Calculated properties

Task: estimate the r2SCAN result for the (110) cubic MnGa4 surface (Im-3m, cubic).
Answer: surface energy σ 1.31 J m⁻²

Q: What does r2SCAN+rVV10 give for the (0001) 1T-niobium ditelluride surface?
A: The surface energy σ is 0.20 J m⁻².

Task: estimate the r2SCAN result for the (101) monoclinic Fe5PdSb4 surface (Cm, monoclinic).
Answer: surface energy σ 0.44 J m⁻²

Q: What does r2SCAN give for the (301) hollandite-type KRu4O8 surface?
A: The surface energy σ is 1.20 J m⁻².

Task: estimate the r2SCAN+U result for the (105) tetragonal LiMoO2 surface (I41/amd, tetragonal).
Answer: surface energy σ 1.51 J m⁻²

Q: What does r2SCAN+rVV10 give for the (10-13) hexagonal FrHgSb surface (P63/mmc, hexagonal)?
A: The surface energy σ is 0.43 J m⁻².

Q: What does r2SCAN give for the (20-21) hexagonal Mn3Cu4Si surface (P-6m2, hexagonal)?
A: The surface energy σ is 1.45 J m⁻².

Q: What does r2SCAN give for the (112) surface of TaCuSi (Pnma)?
A: The surface energy σ is 2.10 J m⁻².

Task: estimate the r2SCAN result for the (111) cubic Ti2VMn surface (Fm-3m, cubic).
Answer: surface energy σ 2.10 J m⁻²

Task: estimate the r2SCAN result for the (010) surface of MnPd4B (Cmmm).
Answer: surface energy σ 1.09 J m⁻²

Task: estimate the r2SCAN result for the (10-2) monoclinic Y3Rh2Sb3 surface (P21/m, monoclinic).
Answer: surface energy σ 1.08 J m⁻²

Task: estimate the r2SCAN result for the (101) surface of HfCrP (Pnma).
Answer: surface energy σ 2.15 J m⁻²

Q: What does r2SCAN give for the (001) face of wadsleyite (magnesium orthosilicate) (remark: may be polar)?
A: The surface energy σ is 2.19 J m⁻².

Task: estimate the r2SCAN result for the (111) cubic ScPtZn2 surface (Fm-3m, cubic).
Answer: surface energy σ 1.55 J m⁻²

Task: estimate the r2SCAN result for the (0001) surface of Nb3V2Mn7 (R3m).
Answer: surface energy σ 2.21 J m⁻²

Q: What does r2SCAN give for the (001) tetragonal BaTi2Sb2 surface (I4/mmm, tetragonal)?
A: The surface energy σ is 0.58 J m⁻².

Task: estimate the r2SCAN+U result for the (001) orthorhombic CrMo2F9 surface (Cmcm, orthorhombic).
Answer: surface energy σ 0.78 J m⁻²

Q: What does r2SCAN give for the (110) surface of Na2CdSiO4 (I-42m)?
A: The surface energy σ is 0.82 J m⁻².

Task: estimate the PBEsol result for the (10-13) surface of Ti3V2N5 (P63/mmc).
Answer: surface energy σ 2.18 J m⁻²

Task: estimate the r2SCAN result for the (100) tetragonal Ti4MnIn3 surface (P4/mmm, tetragonal).
Answer: surface energy σ 1.49 J m⁻²

Q: What does r2SCAN give for the (111) tetragonal FeNi3 surface (I4/mmm, tetragonal)?
A: The surface energy σ is 2.46 J m⁻².

Q: What does r2SCAN+U give for the (010) monoclinic MnFe6In3GaTiO18 surface (Pc, monoclinic) (remark: may be polar)?
A: The surface energy σ is 0.94 J m⁻².

Task: estimate the r2SCAN result for the (110) face of cubic tellurium trioxide (TeO3) (Im-3, cubic).
Answer: surface energy σ 1.19 J m⁻²

Task: estimate the r2SCAN result for the (111) cubic Co4H surface (Pm-3m, cubic).
Answer: surface energy σ 1.99 J m⁻²

Q: What does r2SCAN give for the (311) cubic Fr2AgBiBr6 surface (Fm-3m, cubic)?
A: The surface energy σ is 0.22 J m⁻².

Q: What does r2SCAN give for the (110) orthorhombic Cs2MgGe4 surface (Cmcm, orthorhombic)?
A: The surface energy σ is 0.16 J m⁻².

Q: What does r2SCAN give for the (113) tetragonal Zr4V3CrAs4 surface (P4/mmm, tetragonal)?
A: The surface energy σ is 1.53 J m⁻².

Task: estimate the r2SCAN+rVV10 result for the (21-30) surface of wurtzite CdTe (P63mc).
Answer: surface energy σ 0.34 J m⁻²

Q: What does r2SCAN give for the (10-1) surface of HfTi4N (C2/c)?
A: The surface energy σ is 2.40 J m⁻².

Task: estimate the r2SCAN result for the (011) orthorhombic DyMo2Fe10 surface (Immm, orthorhombic).
Answer: surface energy σ 2.19 J m⁻²

Q: What does PBEsol give for the (001) tetragonal Nb4V3Mn11 surface (P4/mmm, tetragonal)?
A: The surface energy σ is 2.57 J m⁻².

Task: estimate the r2SCAN+rVV10 result for the (010) surface of LiZn2ScS4 (Pmn21).
Answer: surface energy σ 0.59 J m⁻²